Calculated properties

With r2SCAN+rVV10 on rescaled r2SCAN geometries, we obtain for He at a vacancy trap site in cubic Cu [Fm-3m, cubic] (exposed to He at a partial pressure of 1 bar, vacancy population equilibrated, in the absence of compound formation) (remark: not checked against measurements) a log10 of the solubility in He atoms per host atom (100 °C) of -44.6, a log10 of the solubility in He atoms per host atom (400 °C) of -27.3 and a log10 of the solubility in He atoms per host atom (800 °C) of -19.3.

With RPBE on rescaled r2SCAN geometries, we obtain for interstitial He in CuAl2 [I4/mcm] (under 1 bar of He, if no compound forms) (remark: not checked against measurements) a log10 of the solubility in He atoms per host atom (100 °C) of -36.5, a log10 of the solubility in He atoms per host atom (400 °C) of -23.1 and a log10 of the solubility in He atoms per host atom (800 °C) of -16.8.